Simulation summary

LAK on r2SCAN geometries gives a Ga atom (bonded to 4 O; 3.34 Å from the defect) at an O vacancy (charge +2; the missing O was bonded to 3 In and 1 Zn; nearest metals Zn at 1.7 Å, In at 2.2 Å, In at 2.3 Å, Ga at 3.1 Å and Ga at 3.3 Å) in a-InGaZnO₄ (remark: such values missed their lab check; a learned potential made the glass; includes a lasting rearrangement of the glass) a quadrupole coupling C_Q of ⁷¹Ga of 21.7 MHz.